DFT results

Within PBE, PtCuSn2 (space group Pnnm) is found to have a formation energy from the elements of -0.32 eV/atom. Within PBE, alpha-Rh2O3 (remark: doubtful) is found to have a formation energy from the elements of -0.66 eV/atom. In experiments on Rh2O3 (phase not stated), the formation enthalpy is -91.5 kcal/mol, or -0.794 eV/atom (298 K). KNa3Se2 (space group P-4m2) was studied in PBE, where its formation energy from the elements equals -1.05 eV/atom. RhCuAl4 (space group I422) was studied in PET-OMAD-S (machine-learned potential), where its formation energy from the elements equals -0.45 eV/atom. AlNb2 (space group P6_3/mmc) was studied in PBEsol, where its formation energy from the elements equals -0.18 eV/atom. Ti2MoWFe8 (space group P3m1) was studied in optB88-vdW (remark: doubtful: it includes the strain energy of another functional's geometry), where its formation energy from the elements equals -0.16 eV/atom. Within LDA, Zn3SiGe2N6 (space group C2/m) is found to have a formation energy from the elements of -0.32 eV/atom. Within PBEsol+D3(BJ), Rb4Au7Sn2 (space group R-3m) (remark: doubtful: it includes the strain energy of another functional's geometry) is found to have a formation energy from the elements of -0.21 eV/atom. Within PBE, Sc3InGa2N6 (space group R3) is found to have a formation energy from the elements of -0.91 eV/atom. Ruddlesden-Popper Ba2PbO4 (space group I4/mmm) was studied in PBEsol, where its formation energy from the elements equals -2.06 eV/atom. Within r2SCAN, In3AsP2 (space group P4mm) (remark: doubtful: it includes the strain energy of another functional's geometry) is found to have a formation energy from the elements of -0.09 eV/atom. MgPbSeTe (space group R3m) was studied in r2SCAN, where its formation energy from the elements equals -0.86 eV/atom.